C9H8BrNTe (P-1); rVV10; harmonic mean of the directional hole effective masses 2.642 mₑ; isotropic shear modulus μ (Hill approximation) 5.22 GPa; VRH-averaged elastic modulus E 13.61 GPa; Hill-averaged Poisson ratio 0.303
orthorhombic GaInS3 (Cmc21), +0.5% strain applied along the [001] axis; rev-vdW-DF2; harmonic mean of the directional hole effective masses 0.768 mₑ; strain-induced change in total energy 0.141 meV/atom; uniaxial normal stress (compression negative) 0.531 GPa
SnGeSi3 (Imm2); vdW-DF2; harmonic mean of the directional hole effective masses 0.132 mₑ
BAl6P2As5 (Imm2), -0.5% biaxial strain in the (001) plane; GGA-PBEsol; harmonic mean of the directional hole effective masses 0.281 mₑ; strain-induced change in total energy 0.417 meV/atom; mean in-plane stress σ_∥ (positive = tensile) -0.636 GPa
rhombohedral Al3BN4 (R3m); GGA-PBEsol; harmonic mean of the directional hole effective masses 0.720 mₑ
tetragonal Cd4SSe2Te (P-4m2), +0.5% strain applied along the [001] axis; GGA-PBEsol; harmonic mean of the directional hole effective masses 0.140 mₑ; strain-induced change in total energy 0.033 meV/atom; uniaxial normal stress (compression negative) 0.122 GPa
monoclinic Cs2H2Te (C2/c), ε_biax = +1% in the (010) plane; MS-PBEl (remark: doubtful); harmonic mean of the directional hole effective masses 2.643 mₑ
monoclinic copper germanium sulfide, ε_biax = -1% in the (100) plane; GGA-PBEsol (remark: doubtful: the gap is so narrow that the bands may be inverted); harmonic mean of the directional hole effective masses 0.310 mₑ
rhombohedral zinc oxide (R3m), ε_biax = -3% in the (10-10) plane; PBEsol+D3; harmonic mean of the directional hole effective masses 0.437 mₑ [expt.: unstrained ZnO (wurtzite, P63mc): hole mass = 0.59 m_e]
orthorhombic CdLa2O4 (Cmce); LDA (VWN) (remark: doubtful); harmonic mean of the directional hole effective masses 0.799 mₑ
tetragonal AgB2LiS4 (I-4), [110], [001] shear strain component = +3.38%; GGA-PBEsol (remark: doubtful); harmonic mean of the directional hole effective masses 0.996 mₑ
YGeTaO6 (P312), -2% biaxial strain in the (0001) plane; mBJ (remark: doubtful); harmonic mean of the directional hole effective masses 2.754 mₑ